Simulation summary

Q: What does r2SCAN+rVV10 give for the reaction [C4H9S]* + HfCl4 → Cl* + [C4H9S]HfCl3 at a full inhibitor layer of butanethiol (bound by BuSH → C4H9S* + ½ H2; 6.5 per nm²) on bare NiAl(110) (0.92 nm² cell) (remark: not checked against measurements; a higher saddle may lie on the way; an inhibitor lifts off the surface, over an unknown barrier; an unconfirmed saddle)?
A: The transition-state energy relative to the separated reactants is 1.19 eV and the activation energy from the adsorbed state is 1.51 eV.

Q: What does optB88-vdW//r2SCAN+rVV10 give for the reaction O-H* + MoO2Cl2 → O-MoO2Cl* + HCl at a full inhibitor layer of (dimethylamino)trimethylsilane (bound by SiMe3(NMe2) + H* → SiC3H9* + C2H7N; 3.3 per nm²), less one molecule per cell, on Si₀.₅Ge₀.₅(100) with Si-OH and Ge-H on every dimer, zigzagging between the two sides of the row (1.22 nm² cell) (remark: not checked against measurements; one random arrangement of the alloy)?
A: The transition-state energy relative to the separated reactants is -0.23 eV, the activation energy from the adsorbed state is 0.65 eV, the inhibitor-induced shift in transition-state energy (inhibited minus uninhibited surface, each at its best site) is 0.07 eV, the ΔE, separated reactants → adsorbed products is -0.44 eV and the net reaction energy with reactants and products at infinite separation is -0.28 eV.

Task: estimate the rev-vdW-DF2//r2SCAN+rVV10 result for the reaction O-H* + ZrCl4 → O-ZrCl3* + HCl at a full inhibitor layer of butanethiol (bound by BuSH + OH* → C4H9S* + H2O; 3.3 per nm²) on amorphous HfO2 with 6.7 OH per nm² (1.19 nm² cell) (remark: not checked against measurements; from a constrained structure, not a true saddle; one patch of a glass that a learned potential made).
Answer: transition-state energy relative to the separated reactants -0.57 eV, activation energy from the adsorbed state 0.74 eV and inhibitor-induced shift in transition-state energy (inhibited minus uninhibited surface, each at its best site) 0.75 eV

Task: estimate the rev-vdW-DF2//r2SCAN+rVV10 result for the reaction [C9H21NO3Si]H* + Ru(EtCp)2 → [C9H21NO3Si]Ru(EtCp)* + EtCpH (Ru(EtCp)2 = bis(ethylcyclopentadienyl)ruthenium) at a full inhibitor layer of (3-aminopropyl)triethoxysilane (bound by APTES → SiC9H22NO3* + H*; 1.7 per nm²), less one molecule per cell, on amorphous Si₃N₄, surface groups: 4.3 NH₂/nm² + 4.3 NH/nm² (1.16 nm² cell) (remark: not checked against measurements; its edge-sharing tetrahedra may be unusually reactive; one patch of a glass that a learned potential made; the slab has a lower form).
Answer: transition-state energy relative to the separated reactants 2.17 eV, activation energy from the adsorbed state 3.24 eV, ΔE, separated reactants → adsorbed products 1.80 eV and net reaction energy with reactants and products at infinite separation 2.44 eV

Task: estimate the rev-vdW-DF2//r2SCAN+rVV10 result for the reaction HfCl4 → HfCl3* + Cl* at a full inhibitor layer of 3-hexyne (bound by hexyne + H* → C6H11*; 2.8 per nm²), less one molecule per cell, on wurtzite-structure (B4) CoO(0001) with 5.7 bridging OH per nm², standing in for the native oxide of cobalt (1.40 nm² cell) (remark: not checked against measurements; this method nearly closes the oxide's gap).
Answer: transition-state energy relative to the separated reactants -2.49 eV, activation energy from the adsorbed state 0.11 eV, inhibitor-induced shift in transition-state energy (inhibited minus uninhibited surface, each at its best site) -0.14 eV and ΔE, separated reactants → adsorbed products -2.57 eV

Task: estimate the rev-vdW-DF2//r2SCAN+rVV10 result for the reaction Ru(EtCp)2 → C14H17Ru* + H* (by C-H scission; Ru(EtCp)2 = bis(ethylcyclopentadienyl)ruthenium) at a full inhibitor layer of (dimethylamino)dimethyl(octyl)silane (bound by SiMe2(nOct)(NMe2) → SiC12H28N* + ½ H2; 1.9 per nm²), less one molecule per cell, on bare Ru(0001) (1.57 nm² cell) (remark: not checked against measurements; the reference layer relaxed to a lower form).
Answer: transition-state energy relative to the separated reactants -0.02 eV, activation energy from the adsorbed state 1.04 eV, inhibitor-induced shift in transition-state energy (inhibited minus uninhibited surface, each at its best site) 1.82 eV and ΔE, separated reactants → adsorbed products -0.85 eV

Task: estimate the rev-vdW-DF2//r2SCAN+rVV10 result for the reaction O-H* + Zr(NMe2)4 → O-Zr(NMe2)3* + HNMe2 (Zr(NMe2)4 = tetrakis(dimethylamido)zirconium) at a full inhibitor layer of butanethiol (bound by BuSH + OH* → C4H9S* + H2O; 3.0 per nm²), less one molecule per cell, on hydroxylated m-ZrO₂(1̄11) slab carrying 4.5 bridging OH per nm² (1.33 nm² cell) (remark: not checked against measurements; an unconfirmed saddle; other bonds change too).
Answer: transition-state energy relative to the separated reactants -0.78 eV, activation energy from the adsorbed state 0.38 eV and inhibitor-induced shift in transition-state energy (inhibited minus uninhibited surface, each at its best site) 1.22 eV

Task: estimate the optB88-vdW//r2SCAN+rVV10 result for the reaction [C2H5S]* + Ru(EtCp)2 → EtCp* + [C2H5S]Ru(EtCp) (Ru(EtCp)2 = bis(ethylcyclopentadienyl)ruthenium) at a full inhibitor layer of diethyl disulfide (bound by Et2S2 → 2 C2H5S*; 2.8 per nm²), less one molecule per cell, on bare TiN(100) (1.78 nm² cell) (remark: not checked against measurements; from a constrained structure, not a true saddle; the constraint may raise the top).
Answer: transition-state energy relative to the separated reactants 1.66 eV and activation energy from the adsorbed state 2.64 eV

Task: estimate the r2SCAN+rVV10 result for the reaction O-H* + HfCl4 → O-HfCl3* + HCl at a full inhibitor layer of bis(dimethylamino)dimethylsilane (bound by SiMe2(NMe2)2 + H* → SiC4H12N* + C2H7N; 2.0 per nm²) on amorphous MoO3 with 4.1 OH per nm² (a model of molybdenum's native oxide) (1.46 nm² cell) (remark: not checked against measurements; from a constrained structure, not a true saddle; one patch of a glass that a learned potential made; the products lie above the transition state; the top may be a constrained point on the way into the layer).
Answer: transition-state energy relative to the separated reactants -0.73 eV and inhibitor-induced shift in transition-state energy (inhibited minus uninhibited surface, each at its best site) -0.05 eV

Task: estimate the r2SCAN+rVV10 result for the reaction SiH3(NSi2H6) → SiH2(NSi2H6)* + H* at a full inhibitor layer of butanethiol (bound by BuSH → C4H9S* + ½ H2; 6.1 per nm²), less one molecule per cell, on clean Cu(111) (1.48 nm² cell) (remark: not checked against measurements; from a constrained structure, not a true saddle; the top may be a constrained point on the way into the layer).
Answer: transition-state energy relative to the separated reactants -0.05 eV, activation energy from the adsorbed state 0.43 eV and inhibitor-induced shift in transition-state energy (inhibited minus uninhibited surface, each at its best site) 1.24 eV

Q: What does optB88-vdW//r2SCAN+rVV10 give for the reaction Hf(NMe2)4 → C8H23HfN4* + H* (by C-H scission; Hf(NMe2)4 = tetrakis(dimethylamido)hafnium) at a full inhibitor layer of butylphosphonic acid (bound by BuPO3H2 → PC4H10O3* + ½ H2; 4.8 per nm²), less one molecule per cell, on clean Pt(111) (1.67 nm² cell) (remark: not checked against measurements; the reference layer relaxed to a lower form)?
A: The transition-state energy relative to the separated reactants is 0.65 eV, the activation energy from the adsorbed state is 2.17 eV and the inhibitor-induced shift in transition-state energy (inhibited minus uninhibited surface, each at its best site) is 3.56 eV.

Task: estimate the ωB97M-V//r2SCAN+rVV10 result for the reaction O-H* + NiCp2 → O-Ni(C5H5)* + CpH (NiCp2 = bis(cyclopentadienyl)nickel) at a full inhibitor layer of (dimethylamino)trimethylsilane (bound by SiMe3(NMe2) + H* → SiC3H9* + C2H7N; 2.8 per nm²), less one molecule per cell, on amorphous SiO₂ with 4.1 OH/nm² (1.45 nm² cell) (remark: not checked against measurements; one patch of a glass that a learned potential made; the slab has a lower form).
Answer: transition-state energy relative to the separated reactants 0.58 eV, activation energy from the adsorbed state 1.35 eV, ΔE, separated reactants → adsorbed products -0.04 eV and net reaction energy with reactants and products at infinite separation 0.50 eV

Task: estimate the rev-vdW-DF2//r2SCAN+rVV10 result for the reaction Si(OH)(OtBu)3 → Si(OtBu)3* + OH* (Si(OH)(OtBu)3 = tris(tert-butoxy)(hydroxy)silane) at a full inhibitor layer of butanethiol (bound by BuSH → C4H9S* + ½ H2; 5.9 per nm²) on clean Mo(110) (1.54 nm² cell) (remark: not checked against measurements; a structure isn't fully relaxed; a surface atom is drawn up, over an unknown barrier; from a constrained structure, not a true saddle).
Answer: transition-state energy relative to the separated reactants 8.81 eV, activation energy from the adsorbed state 9.37 eV and inhibitor-induced shift in transition-state energy (inhibited minus uninhibited surface, each at its best site) 10.39 eV

Q: What does r2SCAN+rVV10 give for the reaction Mo(C6H6)2 → C12H11Mo* + H* (by C-H scission) at a full inhibitor layer of aniline (bound by aniline → C6H6N* + ½ H2; 2.7 per nm²), less one molecule per cell, on clean W(110) (1.48 nm² cell) (remark: not checked against measurements; a spectator ligand has slipped on or left its metal; a structure isn't fully relaxed; an unconfirmed saddle; other bonds change too)?
A: The transition-state energy relative to the separated reactants is -1.65 eV and the inhibitor-induced shift in transition-state energy (inhibited minus uninhibited surface, each at its best site) is 2.19 eV.

Q: What does HSE06-D3(BJ)//r2SCAN+rVV10 give for the reaction Co(C5H5)* + H2 → CoH(C5H5)* + H* (with that H on an atom that held the fragment) on a-Al₂O₃ at 7.2 OH nm⁻² with surface-bound O-Co(C₅H₅)* from the CoCp2 + O-H* ligand-exchange step with cyclopentadiene elimination (1.11 nm² cell) (remark: not checked against measurements; its electronic state is in doubt; one patch of a glass that a learned potential made; the precursor's own reaction is doubtful; the reference surface isn't in its lowest form; the slab has a lower form)?
A: The transition-state energy relative to the separated reactants is 0.31 eV.

Task: estimate the r2SCAN+rVV10 result for the reaction MoO2Cl2 → MoO2Cl* + Cl* at a full inhibitor layer of (dimethylamino)trimethylsilane (bound by SiMe3(NMe2) → SiC5H14N* + H*; 2.7 per nm²) on bare CoSi2(111), ending in a Si-Co-Si trilayer (1.10 nm² cell) (remark: not checked against measurements; the inhibitors move aside, over an unknown barrier; the top may be a constrained point on the way into the layer).
Answer: transition-state energy relative to the separated reactants -0.13 eV and inhibitor-induced shift in transition-state energy (inhibited minus uninhibited surface, each at its best site) 3.16 eV